Calculated properties

When substitutional F at the O site in low-density amorphous InGaZnO4 (ρ = 4.75 g/cm³) (in place of an O atom that had three In nearest neighbors at 2.11, 2.14 and 2.26 Å) is calculated with HISS (remark: a learned potential made the glass; not checked against measurements; one site in one model), the (+/-) defect level below the bottom of the conduction band is -0.28 eV.